an extra Li atom in amorphous silicon oxycarbide with 9% C and no H, charge +1, mean over cells' lowest sites / r2SCAN (remark: this method missed its lab check; the glass is a bond-switching model) / distance from Li to its nearest atom: 1.93 Å
an extra Li atom in amorphous Sc2O3, charge +1, mean over cells' lowest sites / r2SCAN (remark: this method missed its lab check; a learned potential made the glass) / distance from Li to its nearest atom: 1.83 Å